Simulation summary

## rhombohedral HfTaCN (No. 160)
PBEsol results
resistivity from phonons at 300 K (along c): 23.90 μΩ cm
electron-phonon coupling constant λ: 0.652
electrons' mean free path at 300 K: 5.260 nm

## tetragonal In2WTi3 (No. 123)
r²SCAN results
remark: doubtful
resistivity from phonons at 300 K (along c): 257.0 μΩ cm

## hexagonal MoW4NbC6 (No. 187)
r²SCAN results
remark: doubtful
resistivity from phonons at 300 K (along c): 147.6 μΩ cm

## YRuP (P-62m)
r²SCAN results
remark: doubtful
resistivity from phonons at 300 K (along c): 10.96 μΩ cm